DFT results

bare TiSi2 (001) substrate (C54 phase), surface Ti atom (bonded to 8 Si, and to C of the adsorbate; level with the adsorbate-free surface's top heavy atom) beside reacted octafluorocyclobutane (split into F (on Ti), C4F5 (on Ti) and 2 × F (on Si and Ti)), coverage 0.64 × 10¹⁴ cm⁻² by r²SCAN on r²SCAN+rVV10 geometries (remark: the thin slab distorts; the surface is metastable, as it has a lower form; other products may be lower) -> Bader atomic charge q(Ti) in the electronic ground state 1.40 e, Bader charge of Ti with the core hole (hole charge included) 0.99 e
bare, unpassivated (100) TiN, surface Ti atom (bonded to 5 N, and to F of the adsorbate; 0.1 Å below the adsorbate-free surface's top heavy atom; one of 2 alike) beside intact adsorbed hexafluorobutadiene, coverage 0.86 × 10¹⁴ cm⁻² by r²SCAN on r²SCAN+rVV10 geometries (remark: partly dissociated, with a bond stretched by over 18%; at best metastable, as a reacted form is lower) -> Bader atomic charge q(Ti) in the electronic ground state 1.91 e, Bader charge of Ti with the core hole (hole charge included) 1.54 e